With r2SCAN+rVV10, we obtain for a C atom (in C6H18HfN3O3; bonded to 2 H, N and O) of the adsorbed product of the step O-Hf(NMe2)3* + O3 → O-Hf(NMe2)2(NMeCH2-OOOH)* (earlier: Hf(NMe2)4 binds at O-H and loses NMe2 as HNMe2) on (1̄11)-oriented monoclinic HfO₂ after surface hydroxylation (2.3 × 10¹⁴ terminal and 2.3 × 10¹⁴ bridging OH groups/cm²) (surface coverage 0.76 nm⁻²) (remark: the product may have lower forms) a shortest bond length C-H of 1.08 Å, a longest bond length C-H of 1.09 Å, a bond length C-N of 1.44 Å, a bond length C-O of 1.45 Å and a height above the adsorbate-free surface's top heavy atom of 1.3 Å.

Calculations on the reaction Ru(tmm)(CO)3 → Ru(tmm)(CO)2* + CO* (Ru(tmm)(CO)3 = tricarbonyl(trimethylenemethane)ruthenium) at a full inhibitor layer of bis(dimethylamino)dimethylsilane (bound by SiMe2(NMe2)2 → SiC6H17N2* + ½ H2; 2.0 per nm²), less one molecule per cell, on bare Mo(110) surface (at a gas pressure of 10 Pa, in a 1.54 nm² simulation cell) with transition-state theory on rev-vdW-DF2//r2SCAN+rVV10 (remark: not checked against measurements; an unconfirmed saddle; the inhibitors move aside, over an unknown barrier; with estimated vibrations) yield a Arrhenius activation energy of the reaction from the adsorbed state (250 °C) of 0.42 eV, a log10 of the rate constant of the reaction from the adsorbed state in s⁻¹ (250 °C) of 9.1, a log10 of the reverse rate constant in s⁻¹ (250 °C) of 13.0 and a log10 of the forward rate per site in s⁻¹, ignoring the reverse reaction (250 °C) of 4.2.

With scalar-relativistic r2SCAN, we obtain for an isolated pair of neutral Tc and Tl atoms (lowest electronic state found) a highest occupied orbital energy (0.4 Å apart) of -2.96 eV, a highest occupied orbital energy (0.45 Å apart) of -3.20 eV, a highest occupied orbital energy (0.5 Å apart) of -3.91 eV, a highest occupied orbital energy (0.6 Å apart) of -5.22 eV, a highest occupied orbital energy (0.7 Å apart) of -4.95 eV and a highest occupied orbital energy (0.8 Å apart) of -4.69 eV.

With rev-vdW-DF2, we obtain for MoO(HCl)(NH)Cl adsorbed on Mo/N-terminated β-Mo2N(001) (remark: this method missed its lab check; some starts fell apart, so it may be short-lived) a formation energy (against Mo(s), HCl(g), NH3(g), H2O(g) and H2(g)) of -3.35 eV.

Calculations on a Zn atom (neighbours O at 1.85, 1.96 and 2.03 Å; H at 1.71 Å; nearest metal Zn at 2.50 Å; 1.71 Å from the defect) at an O vacancy holding two H (charge 0; as two H on metals; the missing O was bonded to 1 In and 3 Zn; nearest metals Zn at 1.9 Å, In at 2.0 Å, Zn at 2.1 Å, Zn at 2.9 Å and Zn at 3.1 Å) in amorphous InGaZnO4 of low density (4.75 g/cm³) with HSE06 on r2SCAN geometries (remark: such values missed their lab check; a learned potential made the glass) yield a quadrupole coupling C_Q of ⁶⁷Zn of -26.1 MHz and a field-gradient asymmetry η of 0.13.

With harmonic transition-state theory on optB88-vdW//rev-vdW-DF2, we obtain for the CH₂CHCH* → C₂H₂* + CH₂* step on Si-terminated RhSi(011), MnP prototype, with b < a < c (remark: the same calculation in rev-vdW-DF2 missed its lab check on barriers) a log10 of the forward rate constant in s⁻¹ (200 °C) of -4.8, a log10 of the forward rate constant in s⁻¹ (300 °C) of -1.7, a log10 of the forward rate constant in s⁻¹ (400 °C) of 0.5 and a log10 of the backward rate constant in s⁻¹ (300 °C, per site at unit coverages) of 3.7.

Calculations on a surface Si atom (bonded to 3 Si, and to C of the adsorbate; 0.1 Å above the adsorbate-free surface's top heavy atom) beside reacted C2H4 (turned into C2H5 (with H from the slab, on Si)) on H–Si(110) (one Si–H bond per top-layer atom) (surface coverage 0.80 nm⁻²) with r2SCAN+rVV10 (remark: other products may be lower) yield a shortest bond length Si-Si of 2.35 Å, a longest bond length Si-Si of 2.37 Å and a bond length Si-C (to the adsorbate) of 1.90 Å.

Calculations on an O atom (bonded to 4 Ga; to 2 Ga without the defect; 3.82 Å from the defect) at an O vacancy holding two H (charge 0; as two H on metals; the missing O was bonded to 3 Ga; nearest metals Ga at 1.6 Å, Ga at 2.2 Å, Ga at 3.1 Å, Zn at 3.2 Å and Ga at 3.3 Å) in amorphous gallium zinc oxide with an atomic Ga:Zn ratio of 2:1 with HSE06 on r2SCAN geometries (remark: such values missed their lab check; a learned potential made the glass) yield a quadrupole coupling C_Q of ¹⁷O of 3.60 MHz.

With transition-state theory on optB88-vdW//r2SCAN+rVV10, we obtain for the reaction O-H* + Mo(NMe2)4 → O-Mo(NMe2)3* + HNMe2 (Mo(NMe2)4 = tetrakis(dimethylamido)molybdenum) on TiN(111), with a full layer of O in the places of the next N, and H on one O in three (0.93 nm² cell, gas at 10 Pa) (remark: r2SCAN+rVV10 missed its lab check on sticking probabilities; a lower, reacted state exists; from a constrained structure, not a true saddle; with estimated vibrations) a Arrhenius activation energy of the reaction from the adsorbed state (250 °C) of 0.11 eV, a log10 of the rate constant of the reaction from the adsorbed state in s⁻¹ (250 °C) of 8.8 and a log10 of the reaction probability per collision (250 °C) of 0.0.

Calculations on Ru substituting for Ni at the Σ3 (112)[11̄0] symmetric tilt grain boundary in CsCl-type NiAl (GB solute coverage = 1.24 atoms nm⁻²) with PBEsol (remark: not checked against measurements) yield a segregation energy from the same sort of site in bulk NiAl (negative if bound) (most stable site) of -0.13 eV.

With ωB97X-D3(BJ), we obtain for gaseous Si(CF3)⁺ (singlet, rearranged, cation of: (trifluoromethyl)silicon) a Hirshfeld charge on the Si atom of 0.70 e.

Calculations on a free-standing (110) film of 3 cation layers cut from rutile (P42/mnm) TiO2 (bare) with r2SCAN+rVV10 (remark: not checked against measurements) yield a mean bond length of O bound to 2 cations (at the surface) of 1.83 Å, a mean Bader charge of O bound to 2 cations (at the surface) of -1.04 e, a mean bond length of O bound to 3 cations (at the surface) of 1.96 Å and a mean Bader charge of O bound to 3 cations (at the surface) of -1.19 e.

Calculations on gaseous Re(OMe)⁺ (sextet, cation of: methoxorhenium) with ωB97X-D3(BJ) yield a Re-O distance of 1.819 Å.

With ωB97M-V/SMD//B3LYP-D4 with 12 explicit outer waters, we obtain for [Ru(C₄H₃O₄)(OH)(H₂O)₄]+ (solvent: water) (octahedral, doublet, ligand bound by 1 carboxyl O, protonated at carboxyl O; ligand, in any protonation state: maleate) a total intrinsic atomic orbital charge on the outer waters of 0.49 e.

With r2SCAN on r2SCAN+rVV10 geometries, we obtain for a surface O atom (bonded to H and Zn, and to B of the adsorbate; 0.7 Å above the adsorbate-free surface's top heavy atom) beside reacted BCl3 (split into BCl (on O) and 2 × Cl (on Zn)) on hydroxylated wz-ZnO(0001) (5.6 μ-OH nm⁻²) (surface coverage 0.92 nm⁻²) (remark: the slab has an unscreened polarization field; other products may be lower) a Bader charge of O (ground state) of -1.46 e and a Bader charge of O (with the core hole, counting its charge) of -0.89 e.

With scalar-relativistic Hartree-Fock, we obtain for an isolated pair of neutral Zr and Bi atoms (lowest electronic state found, head-on collision, by centre-of-mass energy) (remark: not checked against measurements) a distance of closest approach (at 1000 eV) of 0.746 Å and a distance of closest approach (at 3000 eV) of 0.541 Å.